{"formula": "ZrGe2O6", "case": "(10-11)-cut slab, ~12 Å thick, indexed on the ordered crystal's axes, outermost O replaced by Se", "xc": "r2SCAN", "ionisation energy [eV]": 6.39}
{"formula": "In2GaAs2Sb", "sg": "I-4m2", "case": "(100) surface, 10.7 Å film", "xc": "HSE06", "ionisation energy [eV]": 4.92}
{"formula": "ordered PbS0.6Se0.4(110) surface", "sg": "I4/mmm", "case": "9.0 Å thick film", "xc": "HSE06", "ionisation energy [eV]": 4.72}
{"formula": "NaO(110) surface", "sg": "Cmce", "case": "8.6 Å thick film", "xc": "TASK", "ionisation energy [eV]": 2.98}
{"formula": "Cr2Ag2SbS6(010) surface", "sg": "C2/m", "case": "10.7 Å thick film", "xc": "TM", "ionisation energy [eV]": 5.05}
{"formula": "CeTeCl(100) surface", "sg": "P4/nmm", "case": "4.4 Å thick film", "xc": "PBEsol", "ionisation energy [eV]": 4.46}
{"formula": "Tl2MnSnCl6", "sg": "R-3", "case": "(11-20) surface, 11.1 Å film", "xc": "BEEF-vdW", "remark": "not the ground state", "ionisation energy [eV]": 5.66}
{"formula": "LiYF4", "sg": "I41/a", "case": "(001) surface, 5.3 Å film", "xc": "r2SCAN", "ionisation energy [eV]": 9.19}
{"formula": "Pb4CdS3Se2", "sg": "I4mm", "case": "(100) surface, 8.4 Å film", "xc": "r2SCAN", "ionisation energy [eV]": 4.90}
{"formula": "Li3As(0001) surface", "sg": "P63/mmc", "case": "15.6 Å thick film", "xc": "rev-vdW-DF2", "ionisation energy [eV]": 3.14}
{"formula": "Cs2Rh2NiS4(110) surface", "sg": "Fmmm", "case": "10.1 Å thick film", "xc": "PBEsol", "ionisation energy [eV]": 3.70}
{"formula": "CaZrO3", "case": "(010) film, about 10 Å thick (on the ordered crystal's own axes), with Mg for the outermost Ca", "xc": "HISS", "ionisation energy [eV]": 6.69}
{"formula": "AuCuSeS3(001) surface", "sg": "P21/m", "case": "7.6 Å thick film", "xc": "HSE03+SOC", "ionisation energy [eV]": 5.57}
{"formula": "K2NaBi(10-10) surface", "sg": "P63/mmc", "case": "4.9 Å thick film", "xc": "PBEsol", "ionisation energy [eV]": 1.92}
{"formula": "Cd6Se5Te(10-10) surface", "sg": "P31m", "case": "13.1 Å thick film", "xc": "PBEsol", "ionisation energy [eV]": 5.65}
{"formula": "PtTeCl2", "sg": "P-1", "case": "isolated sheet, 2-layer", "xc": "rVV10", "ionisation energy [eV]": 7.06}